Computed values

crystal & symmetry & functional & remark & GeSiO4–SnSiO4 mixing energy (I41md endmembers as reference) [meV/atom] \\
\hline
orthorhombic GeO8Si2Sn & Imm2 & rigid-ion Morse (force field) & doubtful: the cell and its end members may not have kept one structure & 14.52 \\